baddeleyite-type hafnia, Liᵢ–Ca_Hf complex, charge 0, spin 1/2, about C1 symmetry, nucleus: Ca with 7 O at 2.21 to 2.41 Å and 1 Li at 2.34 Å, part of the defect, 2.36 Å from the atom with the most spin; r2SCAN on HSE06 geometries (remark: this charge is never the stable one; the isotropic part lacks core polarization); isotropic ⁴³Ca hyperfine coupling a -1.94 MHz; axial ⁴³Ca hyperfine coupling b (A∥ = a + 2b) -1.64 MHz
alpha-Al2O3 in R-3c, Ca on Al's site next to F on O's site, charge +2, spin 1, about C1 symmetry, nucleus: Ca with 1 F at 2.10 Å and 5 O at 2.14 to 2.28 Å, part of the defect, 4.06 Å from the atom with the most spin; hybrid DFT (HSE06) (remark: the isotropic part lacks core polarization); isotropic ⁴³Ca hyperfine coupling a -12.3 MHz; axial ⁴³Ca hyperfine coupling b (A∥ = a + 2b) 1.64 MHz
wurtzite gallium nitride, Zn_Ga–Ca_Ga complex, charge -1, spin 1/2, about Cs symmetry, nucleus: Ca with 4 N at 2.21 to 2.26 Å, part of the defect, 2.23 Å from the atom with the most spin; hybrid DFT (HSE06) (remark: the isotropic part lacks core polarization); isotropic ⁴³Ca hyperfine coupling a -18.7 MHz; axial ⁴³Ca hyperfine coupling b (A∥ = a + 2b) -6.74 MHz
beta-gallium(III) oxide in C2/m, #12, In_Ga–Ca_Ga complex, charge 0, spin 1/2, on the Ga site with 6 O at a mean 2.00 Å and the Ga site with 6 O at a mean 2.00 Å, about C1 symmetry, nucleus: Ca with 6 O at 2.14 to 2.32 Å, part of the defect, 2.32 Å from the atom with the most spin; PBEsol on HSE06 geometries (remark: the isotropic part lacks core polarization); isotropic ⁴³Ca hyperfine coupling a 1.90 MHz; axial ⁴³Ca hyperfine coupling b (A∥ = a + 2b) -0.17 MHz